Calculated properties

melt-quenched amorphous 42.7SiO2–35.4MgO–14.6Ta2O5–7.3Al2O3 (mol%); DFT-r2SCAN (remark: a learned potential made the glass); per-atom formation energy -2.954 eV/atom
amorphous Ge20Sb5Se48Te27; r2SCAN with HSE06's shift (remark: a learned potential made the glass; this method failed a lab check: Tauc gap, between like materials); computed optical band gap E_g from the Tauc plot 1.25 eV
melt-quenched amorphous As5S48Te42Se5; r2SCAN+rVV10 (remark: a learned potential made the glass); density ρ 4.196 g cm⁻³; Young's modulus 15.7 GPa; average CN 2.21; mean nearest-neighbour bond distance 2.480 Å; energy of formation ΔE_f 0.114 eV/atom
melt-quenched amorphous Si0.65La0.3B0.05O1.443N0.255; DFT-r2SCAN (remark: a learned potential made the glass); static dielectric constant ε_0 10.9
melt-quenched amorphous Ge36Se37S27; r2SCAN with HSE06's shift (remark: a learned potential made the glass); n (λ = 1550 nm) 2.398
melt-quenched amorphous Al0.76B0.24O1.018N0.321; r2SCAN with HSE06's shift (remark: a learned potential made the glass); computed optical band gap E_g from the Tauc plot 5.18 eV; n (λ = 633 nm) 1.755
melt-quenched amorphous 86Ta2O5–14Bi2O3 (mol%); DFT-r2SCAN (remark: a learned potential made the glass); static dielectric constant ε_0 19.4
amorphous Ta55Bi45 oxide; r2SCAN with HSE06's shift (remark: a learned potential made the glass); computed optical band gap E_g from the Tauc plot 4.02 eV; n (λ = 633 nm) 2.227